DFT results

compound  system  method  remark  electronic energy of the doublet relative to the quartet [eV]
gaseous IrMeCl2⁺  quartet, cation of: dichloro(methyl)iridium  ωB97M-V//ωB97X-D3(BJ)  a ground state's spin is unsure  0.03